DFT results

1. Ti (space group P63/mmc), Ge on Ti's site at the top of the slip by 1/3[-12-10] on (10-10): r²SCAN (remark: not checked against measurements; this method probably overstates the magnetism) E<sub>seg</sub> at the site nearest the fault plane, negative for binding 0.326 eV, segregation energy at the lowest-energy site near the fault (negative = bound) -0.263 eV